Computed values

crystal, system, theory, remark, energy required to break up into separate 2- and 2-atom clusters on the surface [eV]
Pd_4 on fully CH3-terminated Si(111) (one CH3 on each top Si atom), "lowest-energy structure found, unreacted with the surface", r2SCAN+rVV10, this method missed its lab check; an atom lies within the surface; the lowest form lies wholly beneath the top layer; rests on an intact structure that is metastable against reacting with the surface; the flat form isn't level, 1.03